First-principles data

compound	case	theory	remark	shortest Ge_ads–Cu_surf bond distance [Å]	shortest Cl_ads–Cu_surf bond distance [Å]	largest Δd(Ge-Cl) on adsorption [Å]
GeCl2 adsorption complex on clean Cu(111)	1.14 intact molecules per nm²	r2SCAN+rVV10	at best metastable, as a reacted form is lower in r2SCAN+rVV10	2.40	2.37	0.207